Simulation summary

We ran HSE06 hybrid DFT on a lead-for-indium substitution (Pb_In) in ordered In₀.₁₂₅Al₀.₈₇₅N [Cm] (an ordered alloy) and found that its shortest Pb–N separation, defect charge +1 is 2.09 Å, its Pb off-site displacement, q = +1 is 0.01 Å, its shortest Pb–N separation, defect charge 0 is 2.18 Å, its Pb off-site displacement, q = 0 is 0.07 Å, its shortest Pb–N separation, defect charge -1 is 2.22 Å and its Pb off-site displacement, q = -1 is 0.14 Å.
When fcc iridium [Fm-3m] (r2SCAN structure) is calculated with LAK, the average carrier speed at the Fermi level is 8.95 ×10⁵ m/s.
We ran B2GP-PLYP-D3(BJ)//ωB97X-D3(BJ) on the gas-phase ion-pair formation e⁻ + Ti(OEt)4 → Ti(OEt)3⁺ + OEt⁻ + e⁻ (remark: not checked against measurements) and found that its thermochemical threshold at 0 K is 8.82 eV.
When SiH3(NMe2) adsorbed on bare Ti(0001) (coverage 0.84 per nm², reacted: split into SiC2H6N (on Ti) and 3 × H (on Ti), 3 Si-H bonds opened) is calculated with r2SCAN+rVV10 (remark: the slab's magnetism is unchecked; the slab's magnetism is probably much exaggerated; some Bader basins are ill defined), the Bader net charge of the original adsorbate is -3.03 e.
When the removal of one surface atom as TiF2(g) on TiN(111), with a full layer of O in the places of the next N, after adsorbing 12.9 F per nm² (0.93 nm² cell) is calculated with rev-vdW-DF2//r2SCAN+rVV10 (remark: not checked against measurements; a rebuilt layer, which a real surface needn't reach; an upper bound), the ΔE_removal at the most favorable site found, with any ligands drawn from the surface is 5.84 eV.
When tetragonal (P42/nmc) ZrO2 with Ce on 6.25% of the cation sites (clamped to the polar phase's (111) plane at -2% biaxial strain, in its own lowest orientation, one quasi-random Zr30Ce2O64 cell) is calculated with r2SCAN meta-GGA (remark: not checked against measurements; the tetragonal cell has distorted in this method), the calculated energy gap (counting any defect levels) is 2.63 eV.
We ran r2SCAN+rVV10 on the ligand transfer F* + AlCl2(CH3) → Cl* + AlFCl(CH3), which hands Cl to a top Ga atom (originally bonded to 3 F and 2 O) on surface-fluorinated β-Ga₂O₃(010), 11.6 F nm⁻² (1.37 nm² cell) (remark: not checked against measurements; the surface is metastable, as it has a lower form) and found that its E_ads before reaction (negative = bound) is -2.62 eV, its E_rxn, isolated reactants to isolated products is -0.63 eV, its ΔE_rxn (separated reactants → adsorbed products, before desorption) is -2.68 eV and its ΔE_des of the gaseous product is 2.05 eV.
We ran r2SCAN meta-GGA on an O atom (bonded to 2 In and 2 Zn at 1.96 to 2.23 Å) in amorphous oxide of In and Zn in the atomic ratio 1:2 (defect-free, quenched sample 1) (remark: such values missed their lab check; a learned potential made the glass) and found that its nuclear quadrupole coupling constant C_Q of ¹⁷O is -1.79 MHz and its electric-field-gradient (EFG) asymmetry η is 0.39.
We ran HSE06 on r2SCAN geometries on an O atom (bonded to 4 In; 3.13 Å from the defect) (the lower in coupling of 2 such) at an O vacancy holding two H (charge 0; as two H on metals; the missing O was bonded to 4 In; nearest metals In at 1.8 Å, In at 2.4 Å, In at 2.5 Å, In at 3.1 Å and In at 3.7 Å) in amorphous In₂O₃ (remark: such values missed their lab check; a learned potential made the glass) and found that its nuclear quadrupole coupling constant C_Q of ¹⁷O is -2.34 MHz.
We ran RPBE on r2SCAN geometries on Mn_Mo at the (110) stacking fault in molybdenum disilicide (MoSi₂) [I4/mmm] (with a shift of 1/4[1-11]) (remark: not checked against measurements; the guest's magnetic state differs between sites) and found that its segregation energy at the site closest to the fault plane (negative = bound) is -0.178 eV.
We ran transition-state theory with Eckart tunneling on PBE0-D3(BJ)//ωB97X-D3(BJ) on the gas-phase abstraction SiH3N(CH3)2 + CH3 → SiH2N(CH3)2 + CH4 and found that its log₁₀ of the rate coefficient in cm³ molecule⁻¹ s⁻¹ at 100 °C in the high-pressure limit is -14.4, its log₁₀ of the rate coefficient in cm³ molecule⁻¹ s⁻¹ at 200 °C in the high-pressure limit is -14.0, its log₁₀ of the rate coefficient in cm³ molecule⁻¹ s⁻¹ at 300 °C in the high-pressure limit is -13.7 and its log₁₀ of the rate coefficient in cm³ molecule⁻¹ s⁻¹ at 400 °C in the high-pressure limit is -13.5.
We ran HSE06 hybrid DFT on a Si atom (bonded to 1 H at 1.53 Å, 1 O at 1.75 Å and 3 Si at 2.34 to 2.53 Å; bonded to the added H; 2.3 Å into the Si from the interface) at a regular Si-Si bond with added H (charge -1; 1.6 Å into the Si from the interface) in a stack of model structure 2 for the SiO₂-on-Si(001) system (remark: one small model of the interface) and found that its ground-state intrinsic atomic orbital charge q_IAO of Si is 0.42 e.
When the hydrogen–vacancy complex (Hᵢ–V_O) in ordered Hf₀.₅Zr₀.₅O₂ [Pc] (polar orthorhombic phase, Hf and Zr in alternate (001) planes, charge -2, at a 3-fold site of O, C1 symmetry, local vibrational mode: the 2nd highest of 2) is calculated with HSE06 at r2SCAN's lattice, the ν_harm is 1168 cm-1.
When an isolated neutral Se–W atom pair (lowest electronic state found, relative to the separate atoms) is calculated with scalar-relativistic ωB97M-V (remark: not checked against measurements; lacks spin-orbit coupling, which matters here), the interaction energy at a separation of 1 Å is 195.4 eV, the interaction energy at a separation of 1.1 Å is 124.5 eV, the interaction energy at a separation of 1.2 Å is 80.51 eV, the interaction energy at a separation of 1.3 Å is 51.11 eV, the interaction energy at a separation of 1.4 Å is 31.09 eV and the interaction energy at a separation of 1.5 Å is 17.96 eV.
We ran r2SCAN meta-GGA on a technetium-for-silicon substitution (Tc_Si) in zinc-blende Si₀.₅Ge₀.₅ (an ordered alloy, net spin 1 μB at charge 0 and 0 μB at charge -1) (remark: such values missed their lab check) and found that its photoluminescence linewidth at 0 K for recombination of a conduction-band electron with the defect in charge state 0 is 0.08 eV and its emission FWHM at 0 K for hole capture in charge state -1 is 0.08 eV.
When a full inhibitor layer of pinacolborane (bound by HBpin → BC6H12O2* + ½ H2) on bare Ru(0001) (1.57 nm² cell, 2.5 molecules per nm²) is calculated with r2SCAN+rVV10, the mean boron-ruthenium bond length to the surface is 2.29 Å, the mean carbon-ruthenium bond length to the surface is 2.28 Å, the mean oxygen-ruthenium bond length to the surface is 2.26 Å, the average total Bader charge of the largest chemisorbed fragment of a molecule is -0.62 e and the dipole moment change per cell with respect to the uninhibited surface (positive end outward = positive) is 1.80 e Å.
When gaseous GaCl(NMe2)2⁻ (doublet, anion of: chlorobis(dimethylamido)gallium) is calculated with ωB97X-D3(BJ), the distance between Ga and Cl is 2.315 Å, the gallium–nitrogen distance (centre to ligand) is 1.912 Å, the smallest chlorine–gallium–nitrogen angle is 104 degrees, the widest Cl–Ga–N angle is 109 degrees and the angle subtended at Ga by two N atoms is 105 degrees.
We ran ωB97M-V/C-PCM//B3LYP-D4 on the aqueous cleavage of the Si-O bond of SiH3-OSiH3 (a cluster model of hydrogen silsesquioxane) by HF with H3O⁺ (3 further explicit waters, etchant at 1 mol/L, its parts already together, associative path) (remark: this method missed its lab check; no saddle was found, so a constrained structure stands in for it) and found that its Gibbs free energy of TS3 (Si-O bond cleavage) relative to the separated reactants at 25 °C is 36.7 kJ mol⁻¹.
We ran LAK + Boltzmann transport with a constant mean free path on Pt2CuAl [P4/mmm] (r2SCAN structure) (remark: not checked against measurements) and found that its three-axis average of the transverse orbital MR at a field-mean free path product of 100 T nm is 1.7 %, its three-axis average of the transverse orbital MR at a field-mean free path product of 1000 T nm is 58 %, its orbital magnetoresistance with field parallel to current (average of three axes, B times mean free path = 100 T nm) is 0.86 % and its orbital magnetoresistance with field parallel to current (average of three axes, B times mean free path = 1000 T nm) is 22 %.
We ran optB88-vdW//rev-vdW-DF2 on the reaction Mo(s) + MoCl4(g) → 2 MoCl2(s) (remark: this method missed its lab check, putting depositions too far uphill) and found that its E_elec(products) − E_elec(reactants) is -2.70 eV, its thermodynamic driving force as ΔG of reaction at 200 °C, each gas at 1 bar is -1.48 eV, its thermodynamic driving force as ΔG of reaction at 300 °C, each gas at 1 bar is -1.25 eV and its thermodynamic driving force as ΔG of reaction at 400 °C, each gas at 1 bar is -1.01 eV.
We ran scalar-relativistic ωB97M-V on an isolated pair of neutral Sb and Te atoms (lowest electronic state found, head-on collision, by centre-of-mass energy) (remark: not checked against measurements) and found that its classical turning point at 1000 eV is 0.741 Å and its classical turning point at 3000 eV is 0.533 Å.
When Ga substituting for one Si atom at a depth of 1.5 Å in Si-terminated CoSi₂(111) is calculated with rev-vdW-DF2, the vertical position of Ga above the clean surface's outermost atoms is -1.45 Å, the distance of Ga from the ideal lattice position is 0.01 Å, the nearest-neighbor Ga–Co distance is 2.37 Å, the nearest-neighbor Ga–Si distance is 2.66 Å, the Bader charge on Ga is 0.42 e and the maximum host-atom displacement is 0.07 Å.
We ran harmonic transition-state theory on rev-vdW-DF2 on the surface reaction SiCl(CH₃)₂_ads → Si(CH₃)₂_ads + Cl_ads on single-crystal Co(0001) (remark: this method missed its lab check on barriers) and found that its log10 kf(200 °C) in s⁻¹ is 12.1, its log10 kf(300 °C) in s⁻¹ is 12.1, its log10 kf(400 °C) in s⁻¹ is 12.2 and its log10 of the site-normalized backward rate constant in s⁻¹ at unit coverages, 300 °C is 8.3.
When gaseous GeClI3 (name: chlorotriiodogermane) is calculated with ωB97M-V//ωB97X-D3(BJ) (remark: not checked against measurements), the ionization energy (adiabatic) is 9.35 eV and the adiabatic electron affinity is 2.57 eV.
We ran r2SCAN+rVV10 on polar orthorhombic HfO₂ with Sn substituting for 6.25% of the cations ((111) film at 0% biaxial strain, one quasi-random Hf30Sn2O64 cell) (remark: not checked against measurements) and found that its cell length a is 5.237 Å, its unit-cell dimension along the b axis is 5.013 Å and its c-axis length is 5.043 Å.
We ran HSE06 hybrid DFT on an oxygen-site vacancy (V_O) in o-hafnium oxide [Pca2₁] (charge -1, spin 1/2, on the O site with 4 Hf at a mean 2.18 Å, about C1 symmetry, nucleus: Hf with 7 O at 2.03 to 2.26 Å, 5.86 Å from the atom with the most spin) (remark: hardly checked against measurements for such a metal; the electron may be partly the host's own; the orbital term is left out, and may be large; the isotropic part lacks core polarization) and found that its isotropic component of the ¹⁷⁷Hf hyperfine tensor is 10.2 MHz and its axial part (A∥ − A_iso)/2 of the ¹⁷⁷Hf hyperfine tensor is 0.40 MHz.
When the aqueous equilibrium [Ru(H2O)6]²⁺ + C2H3O2⁻ ⇌ [Ru(C2H3O2)(H2O)5]⁺ + H2O (ligand, in any protonation state: acetate) is calculated with PBE0-D3(BJ)/SMD//B3LYP-D4 with no outer waters (remark: the same calculation in ωB97M-V/SMD missed its lab check; the method's mean absolute error on like measurements is 8.8 log units), the log₁₀ K_bind (25 °C) is 8.8.
When gaseous InCl2 (name: indium dichloride) is calculated with CCSD(T)//ωB97X-D3(BJ) (remark: not checked against measurements), the first vertical ionization energy is 9.09 eV, the ionization energy (adiabatic) is 8.12 eV, the electron affinity at the fixed neutral geometry is 2.78 eV, the adiabatic electron affinity is 3.36 eV and the vertical photodetachment energy of the anion is 3.82 eV.
We ran transition-state theory on RPBE with r2SCAN+rVV10's prefactor on an individual Cu ad-atom on Cu(100) whose topmost layer has one in four atoms replaced by Ge (remark: not checked against measurements; the added element's arrangement is assumed; the prefactor is assumed, and may be tenfold off) and found that its Γex per path for adatom exchange with a surface atom at 25 °C is 1.4e+08 s⁻¹, its Γex per path for adatom exchange with a surface atom at 100 °C is 1.1e+09 s⁻¹, its Γex per path for adatom exchange with a surface atom at 250 °C is 1.2e+10 s⁻¹ and its Γex per path for adatom exchange with a surface atom at 400 °C is 4.4e+10 s⁻¹.
When a Zn atom (bonded to 4 O; 2.65 Å from the defect) at interstitial H (charge -1; as H on metal; nearest metals In at 1.8 Å, Zn at 2.7 Å, Zn at 2.7 Å, Ga at 2.9 Å and Ga at 3.3 Å) in a-InGaZnO₄ (low density, 5.24 g/cc) is calculated with r2SCAN meta-GGA (remark: not checked against measurements; a learned potential made the glass; usually not the lowest form at this charge; without the cell's charged background, about 0.2 eV higher per unit of positive charge; with the core hole its sign may differ), the initial-state ΔBE(Zn 1s) vs. the Zn mean in the defect-free film is -0.42 eV and the initial-state Zn 1s core-level shift (CLS) from the same atom's binding energy in the pristine structure is -0.20 eV.
We ran r2SCAN+rVV10 on a C atom (in C4H10AlO4; bonded to H, O and 2 C) of the adsorbed product of the step O-AlMe(OiPr)* + O3 → O-Al(OiPr)(OOOMe)* (earlier: AlMe2(OiPr) monomer binds at O-H and loses Me as CH4) on low-cristobalite SiO₂ (101) facet terminated by single silanols at 4.9/nm² (coverage 0.61 per nm²) (remark: the product may have lower forms) and found that its interatomic distance between bonded C and H atoms is 1.10 Å, its interatomic distance between bonded C and O atoms is 1.44 Å, its carbon–carbon bond length is 1.52 Å and its height above the topmost non-hydrogen atom of the adsorbate-free surface is 2.2 Å.
We ran transition-state theory on rev-vdW-DF2//r2SCAN+rVV10 on the reaction H2S(g) → SH* + H* (dissociative adsorption) at two bonded surface atoms (bare Si and bare Si) on Si(110) surface with all other surface sites capped by H (1.25 nm² cell) (remark: r2SCAN+rVV10 missed its lab check on barriers) and found that its log₁₀ of the rate of crossing the barrier from the gas, per free site, in s⁻¹, at p = 1 Torr and T = 800 °C is 4.8, its log₁₀ of the rate of crossing the barrier from the gas, per free site, in s⁻¹, at p = 1 Torr and T = 1000 °C is 4.4, its log10(k/s⁻¹) from the adsorbed state at 400 °C is 11.9, its log10(k/s⁻¹) from the adsorbed state at 600 °C is 12.1, its log10(k/s⁻¹) from the adsorbed state at 800 °C is 12.2 and its log10(k/s⁻¹) from the adsorbed state at 1000 °C is 12.3.